{"compound": "a stack of SiO2 on relaxed Si0.25Ge0.75(001)", "system": "interface 1", "method": "DFT (r2SCAN)", "remark": "one small model of the interface; the alloy is an ordered stand-in; the same calculation in HSE06 missed its lab check", "height of the Si0.25Ge0.75 valence band maximum above that of amorphous SiO2 [eV]": 3.72, "conduction band offset (CBO) of amorphous SiO2 relative to Si0.25Ge0.75, positive if the amorphous SiO2 CBM is higher [eV]": 2.17}
{"compound": "stack of Al2O3 on Ga-terminated GaSb(001)", "system": "interface 2, the lower cation-terminated (001) face of GaSb against Al2O3", "method": "DFT (r2SCAN)", "remark": "one small model of the interface; the same calculation in HSE06 missed its lab check", "height of the GaSb valence band maximum above that of amorphous Al2O3 [eV]": 3.19, "conduction band offset (CBO) of amorphous Al2O3 relative to GaSb, positive if the amorphous Al2O3 CBM is higher [eV]": 0.98}
{"compound": "monolayer H-MoTe2 on a polar monolayer of α-In2Se3", "system": "2×2 on √3×√3 cells, rotated by 30°, the polar layer strained to fit, the polar layer's dipole towards H-MoTe2, which lies on its fourfold side", "method": "rev-vdW-DF2 with spin-orbit coupling", "remark": "not checked against measurements", "valence band offset (H-MoTe2's edge minus the polar layer's) [eV]": 0.249, "valence band edge of H-MoTe2 relative to the vacuum below the polar layer [eV]": -6.198}
{"compound": "monolayer H-MoTe2 on a polar monolayer of CuInP2S6", "system": "√3×√3 on 1×1 cells, rotated by 30°, the polar layer strained to fit, the polar layer's dipole away from H-MoTe2, which lies on its side without the Cu", "method": "rev-vdW-DF2", "remark": "not checked against measurements", "valence band offset (H-MoTe2's edge minus the polar layer's) [eV]": 1.250, "valence band edge of H-MoTe2 relative to the vacuum below the polar layer [eV]": -4.758, "conduction band offset (H-MoTe2's edge minus the polar layer's) [eV]": 0.749, "conduction band edge of H-MoTe2 relative to the vacuum below the polar layer [eV]": -3.603}
{"compound": "stack of SiO2 on Si(001) (model 2)", "system": "interface #1", "method": "hybrid DFT (HSE06)", "remark": "one small model of the interface; this method missed its lab check", "ΔE_v (Si VBM − a-SiO2 VBM) [eV]": 3.76, "ΔE_C = E_C(a-SiO2) − E_C(Si) [eV]": 2.58}
{"compound": "bilayer heterojunction with a HfSe2 top layer and a polar CuInP2Se6 bottom layer", "system": "(√3×√3)R30° on (1×1), polar layer strained to fit, with HfSe2 on its Cu-free face and its dipole pointing away from that face", "method": "rev-vdW-DF2 with spin-orbit coupling", "remark": "not checked against measurements", "VBM energy difference ΔE_VBM (HfSe2 minus polar layer) [eV]": 0.419, "E_VBM(HfSe2) − E_vac(below the polar layer) [eV]": -5.136, "conduction band offset ΔE_c (HfSe2 minus polar layer) [eV]": -0.143, "E_CB of HfSe2 on the vacuum scale (zero in the vacuum beneath the polar layer) [eV]": -4.831}
{"compound": "a stack of HfO2/SiO2 on Si0.5Ge0.5(001) strained to Si", "system": "interface 1, the upper (001) face of Si0.5Ge0.5 against SiO2", "method": "hybrid DFT (HSE06)", "remark": "one small model of the interface; the alloy is an ordered stand-in; this method missed its lab check", "height of the Si0.5Ge0.5 valence band maximum above that of amorphous SiO2 [eV]": 4.49, "conduction band offset (CBO) of amorphous SiO2 relative to Si0.5Ge0.5, positive if the amorphous SiO2 CBM is higher [eV]": 2.25}
{"compound": "stack of Si3N4 on the polar faces of GaN", "system": "interface 2, N-face GaN(000-1)/Si3N4", "method": "hybrid DFT (HSE06)", "remark": "one small model of the interface; this method missed its lab check", "height of the GaN valence band maximum above that of amorphous Si3N4 [eV]": -0.28, "conduction band offset (CBO) of amorphous Si3N4 relative to GaN, positive if the amorphous Si3N4 CBM is higher [eV]": 1.52}